Simulation summary

Compound & System & Method & Remark & Result \\
\hline
amorphous SiO2 with 4.1 OH per nm² & tricarbonyl(trimethylenemethane)ruthenium adsorbed on a full inhibitor layer of (dimethylamino)dimethyl(octyl)silane (bound by SiMe2(nOct)(NMe2) + H* → SiC10H23* + C2H7N; 2.8 per nm²), less one molecule per cell,, 1.45 nm² cell & HSE06-D3(BJ)//r2SCAN+rVV10 & not checked against measurements; one patch of a glass that a learned potential made; the reference layer relaxed to a lower form; the slab has a lower form & adsorption energy for molecular (undissociated) adsorption, negative if favorable -0.66 eV \\
bare (0001) face of ruthenium & reaction Co(CO)3(NO) → Co(CO)2(NO)* + CO* at a full inhibitor layer of (dimethylamino)trimethylsilane (bound by SiMe3(NMe2) → SiC5H14N* + ½ H2; 1.9 per nm²), less one molecule per cell,, 1.57 nm² cell & optB88-vdW//r2SCAN+rVV10 & not checked against measurements; an unconfirmed saddle & ΔE‡ relative to the separated reactants -3.75 eV; transition-state energy difference between the inhibited and uninhibited surfaces (inhibited − uninhibited, each at its best site) -0.47 eV \\
bare (110) face of tungsten & reaction Hf(NMe2)4 → Hf(NMe2)3* + NMe2* (Hf(NMe2)4 = tetrakis(dimethylamido)hafnium) at a full inhibitor layer of octylphosphonic acid (bound by OctPO3H2 → PC8H18O3* + ½ H2; 5.4 per nm²), less one molecule per cell,, 1.48 nm² cell, gas at 10 Pa & transition-state theory on optB88-vdW//r2SCAN+rVV10 & not checked against measurements; a surface atom is drawn up, over an unknown barrier; from a constrained structure, not a true saddle; the inhibitors move aside, over an unknown barrier; the reference layer relaxed to a lower form; with estimated vibrations & log10 k$_{fwd}$ (k$_{fwd}$ in s⁻¹, adsorbed reactant) at 250 °C -87.7 \\
Mo(110) with a (2×1) array of threefold-coordinated O adatoms at a coverage of 0.5 ML & MoO2Cl2 adsorbed on a full inhibitor layer of aniline (bound by aniline → C6H6N* + ½ H2; 3.9 per nm²), 1.82 nm² cell, gas at 10 Pa & transition-state theory on rev-vdW-DF2//r2SCAN+rVV10 & not checked against measurements; with estimated vibrations & log10 of the fractional coverage of physisorbed or chemisorbed intact molecules in equilibrium with the gas at 400 °C, not counting reactions -10.0 \\
amorphous HfO2 with 6.7 OH per nm² & reaction O-H* + Si2H6 → O-SiH3* + SiH4, 1.19 nm² cell & HSE06-D3(BJ)//r2SCAN+rVV10 & r2SCAN+rVV10 missed its lab check on barriers; one patch of a glass that a learned potential made & reaction barrier from the adsorbed state 0.95 eV; ΔE‡ relative to the separated reactants 0.16 eV \\
clean TiN(100) surface & reaction MoO2Cl2 → MoO2Cl* + Cl* at a full inhibitor layer of 1,2-ethanedithiol (bound by ethanedithiol → C2H5S2* + ½ H2; 3.4 per nm²), less one molecule per cell,, 1.78 nm² cell, gas at 10 Pa & transition-state theory on optB88-vdW//r2SCAN+rVV10 & not checked against measurements; an unconfirmed saddle; other bonds change too; the reference layer relaxed to a lower form; with estimated vibrations & log10 of the back-reaction rate constant in s⁻¹ at 400 °C 3.1 \\
wurtzite CoO(0001) with 5.7 bridging OH per nm² (a model of cobalt's native oxide), carrying the product of RuCp2 → C10H9Ru* + H* (by C-H scission, and then H2O leaves to the gas, taking the surface's OH with it) & H2 adsorbed, 1.40 nm² cell & transition-state theory on r2SCAN+rVV10 & not checked against measurements; the precursor's own reaction is doubtful & Arrhenius E$_a$ for molecular desorption at 250 °C 0.03 eV; log₁₀ of the Arrhenius prefactor for desorption of the intact molecule, in s⁻¹, at 250 °C 13.1; log10 of the first-order rate constant for molecular desorption in s⁻¹ at 150 °C 12.8; log10 of the first-order rate constant for molecular desorption in s⁻¹ at 250 °C 12.8; log10 of the first-order rate constant for molecular desorption in s⁻¹ at 350 °C 12.9; log10 of the first-order rate constant for molecular desorption in s⁻¹ at 450 °C 12.9 \\
bare Cu(111) & (tert-butylimido)tris(dimethylamido)tantalum adsorbed on a full inhibitor layer of butanethiol (bound by BuSH → C4H9S* + ½ H2; 6.1 per nm²), less one molecule per cell,, 1.48 nm² cell & transition-state theory on optB88-vdW//r2SCAN+rVV10 & not checked against measurements; with estimated vibrations & log10 of the first-order rate constant for molecular desorption in s⁻¹ at 150 °C 10.0; log10 of the first-order rate constant for molecular desorption in s⁻¹ at 250 °C 11.9; log10 of the first-order rate constant for molecular desorption in s⁻¹ at 350 °C 13.1 \\